DFT results

[r2SCANh] Li3Al3Se4S2 (Fdd2): magnetic moment per atom = 0.00 μB/atom
[r2SCAN+rVV10] YInTe2 (R3m): magnetic moment per atom = 0.00 μB/atom
[PBE] Li2PtS3 (C2/m): magnetic moment per atom = 0.00 μB/atom
[r²SCAN] V3Os5Si (P-31m): magnetic moment per atom = 0.00 μB/atom
[r2SCAN+rVV10] Lu2Sc3Pd5Bi5 (I-4m2): magnetic moment per atom = 0.00 μB/atom
[r²SCAN] K2Mo4O13 (P-1): magnetic moment per atom = 0.00 μB/atom
[PBE] trigonal Cs3Sb2Br9 (P-3m1): magnetic moment per atom = 0.00 μB/atom
[r²SCAN] ScMnCo2Ge2 (Pmn2_1): magnetic moment per atom = 0.00 μB/atom